a-InGaZnO₄ (cooling rate 3 K/ps), Zn atom (neighbours O at 1.80, 1.85 and 1.99 Å; nearest metal Zn at 2.85 Å; 2.4 Å from the defect) at an O vacancy (charge +2; the missing O was bonded to 2 In, 1 Ga and 1 Zn; nearest metals In at 2.3 Å, Zn at 2.4 Å, In at 2.4 Å, Ga at 2.7 Å and Zn at 3.2 Å); LAK ΔSCF on r2SCAN geometries (remark: not checked against measurements; a learned potential made the glass; without the cell's charged background, about 0.2 eV higher per unit of positive charge); Zn 2p binding energy relative to the average for zinc in the defect-free film 1.06 eV